Relaxed structures from a DFT study of atomic I adsorbed on Si-terminated CoSi2(111) precovered with 2.7 Me-amd per nm²

They can include metastable forms and reference structures, such as a clean host or a free molecule. Learned potentials proposed many of the starting structures, and made any amorphous part.

A slab (C16Co48H36N8Si96), relaxed in rev-vdW-DF2 with the first 72 atoms held:
204
Lattice="13.1029 0 0 -6.5515 11.3475 0 0 0 27.5" pbc="T T F"
Si 4.368 0 6
Si 10.919 0 6
Si 1.092 1.891 6
Si 7.643 1.891 6
Si -2.184 3.783 6
Si 4.368 3.783 6
Si 1.092 5.674 6
Si 7.643 5.674 6
Si -2.184 7.565 6
Si 4.368 7.565 6
Si -5.46 9.456 6
Si 1.092 9.456 6
Co 2.184 0 6.772
Co 8.735 0 6.772
Co -1.092 1.891 6.772
Co 5.46 1.891 6.772
Co 2.184 3.783 6.772
Co 8.735 3.783 6.772
Co -1.092 5.674 6.772
Co 5.459 5.674 6.772
Co -4.368 7.565 6.772
Co 2.184 7.565 6.772
Co -1.092 9.456 6.772
Co 5.459 9.456 6.772
Si 0 0 7.544
Si 6.551 0 7.544
Si 3.276 1.891 7.544
Si 9.827 1.891 7.544
Si 0 3.783 7.544
Si 6.551 3.783 7.544
Si -3.276 5.674 7.544
Si 3.276 5.674 7.544
Si 0 7.565 7.544
Si 6.551 7.565 7.544
Si -3.276 9.456 7.544
Si 3.276 9.456 7.544
Si 2.184 0 9.088
Si 8.735 0 9.088
Si -1.092 1.891 9.088
Si 5.46 1.891 9.088
Si 2.184 3.783 9.088
Si 8.735 3.783 9.088
Si -1.092 5.674 9.088
Si 5.459 5.674 9.088
Si -4.368 7.565 9.088
Si 2.184 7.565 9.088
Si -1.092 9.456 9.088
Si 5.459 9.456 9.088
Co 0 0 9.861
Co 6.551 0 9.861
Co 3.276 1.891 9.861
Co 9.827 1.891 9.861
Co 0 3.783 9.861
Co 6.551 3.783 9.861
Co -3.276 5.674 9.861
Co 3.276 5.674 9.861
Co 0 7.565 9.861
Co 6.551 7.565 9.861
Co -3.276 9.456 9.861
Co 3.276 9.456 9.861
Si 4.368 0 10.633
Si 10.919 0 10.633
Si 1.092 1.891 10.633
Si 7.643 1.891 10.633
Si -2.184 3.783 10.633
Si 4.368 3.783 10.633
Si 1.092 5.674 10.633
Si 7.643 5.674 10.633
Si -2.184 7.565 10.633
Si 4.368 7.565 10.633
Si -5.46 9.456 10.633
Si 1.092 9.456 10.633
Si 0.008 0.031 12.184
Si 3.297 1.878 12.184
Si 9.842 1.86 12.174
Si 0.021 3.789 12.171
Si 6.513 3.78 12.164
Si -3.246 5.696 12.166
Si 3.272 5.686 12.181
Si 0.007 7.54 12.181
Si 6.54 7.578 12.17
Si -3.291 9.458 12.183
Si 3.252 9.453 12.18
Si -0.01 11.326 12.171
Co 7.625 1.878 12.89
Co -2.16 3.776 12.896
Co 7.646 5.68 12.891
Co 7.602 9.472 12.948
Co 1.123 1.929 12.956
Co 4.33 3.785 12.992
Co 1.092 5.649 12.995
Co -2.166 7.596 12.983
Co 4.376 7.587 12.977
Co 1.058 9.448 12.975
Co -2.163 11.318 12.966
Co 4.387 11.317 12.981
Si 8.736 3.781 13.543
Si 5.468 5.676 13.647
Si 8.728 7.569 13.646
Si 2.188 0.007 13.686
Si -1.079 1.888 13.687
Si 5.463 1.899 13.702
Si -1.106 5.672 13.714
Si 2.18 7.561 13.666
Si 2.176 11.34 13.655
Si 2.183 3.8 13.835
Si -1.087 9.449 13.828
Si 5.45 9.449 13.815
Si 7.636 1.883 15.173
Si 10.932 3.744 15.18
Si 7.688 5.637 15.174
Si 7.604 9.457 15.233
Si 1.118 1.947 15.252
Si 4.316 3.811 15.32
Si 1.061 5.63 15.333
Si -2.139 7.59 15.311
Si 4.38 7.591 15.307
Si 1.04 9.432 15.311
Si -2.13 11.326 15.258
Si 4.374 11.283 15.307
Co 8.775 3.715 15.772
Co 5.497 5.668 15.908
Co 2.173 7.542 15.923
Co -4.337 7.564 15.919
Co 2.165 11.325 15.925
Co 2.203 0.009 15.979
Co 12.022 1.85 15.992
Co 5.475 1.957 16.017
Co -1.178 5.65 16.018
Co 5.493 9.421 16.338
Co 2.137 3.783 16.368
Co -1.085 9.484 16.37
Si 0.066 0.07 16.594
Si 6.619 0.141 16.637
Si 3.34 1.822 16.601
Si 9.813 1.882 16.581
Si 6.644 7.437 16.574
Si -3.376 9.446 16.577
Si -0.171 3.775 16.682
Si 6.701 3.845 16.694
Si 9.654 5.561 16.737
Si 3.327 5.715 16.704
Si 0.016 7.504 16.733
Si 3.227 9.439 16.709
H 4.336 0.03 18.381
H 1.031 1.9 18.407
N 2.277 3.596 18.384
H -5.392 9.366 18.356
N -1.241 9.513 18.394
N 5.619 9.596 18.353
N 7.143 3.97 18.532
N 3.546 5.513 18.517
N 9.007 5.469 18.527
N 3.327 9.716 18.52
H 0.853 5.686 18.608
H 4.645 7.271 18.565
N -0.128 7.508 18.56
H 1.261 9.848 18.598
H -2.998 7.223 18.725
H 5.41 2.83 18.758
C 1.577 2.536 19.113
C 2.978 4.451 19.12
C 8.152 4.625 19.139
C 6.891 9.508 19.071
C 4.539 9.785 19.101
C -1.872 10.627 19.103
C -0.769 8.531 19.153
C 0.452 6.416 19.321
C 4.303 6.502 19.267
C 2.11 9.931 19.285
C 6.284 3.115 19.362
C -3.354 6.41 19.375
H 6.792 2.174 19.646
H 2.275 1.886 19.673
H 5.205 6.067 19.735
H -2.752 10.301 19.688
H -5.993 10.423 19.652
H 2.073 10.944 19.724
H 0.841 2.956 19.824
H 6.899 8.643 19.764
H -1.161 11.124 19.791
H -2.477 5.946 19.859
H -0.298 5.888 19.936
H 1.275 6.761 19.972
H 3.688 6.99 20.046
H 9.101 6.858 20.147
H 1.991 9.178 20.085
H 5.946 3.634 20.272
C 3.091 4.271 20.612
C 8.328 4.401 20.626
C 4.663 10.049 20.579
C -0.928 8.567 20.651
H 5.283 10.943 20.752
H 3.412 3.25 20.859
H 8.169 3.343 20.873
H -1.992 8.635 20.926
H 9.335 4.676 20.953
H 2.109 4.42 21.093
H 3.799 4.975 21.059
H -0.503 7.682 21.134
H 5.164 9.209 21.087
H -0.437 9.459 21.072
H 3.692 10.208 21.056
H 7.606 4.988 21.22
